[HSE06] hcp Gd [P63/mmc]: net magnetization = 7.90 μB/atom [experimental value: saturation moment per atom = 7.63 μB (hcp)]
[r2SCAN+rVV10] cubic GaMo4S8: net magnetization = 0.08 μB/atom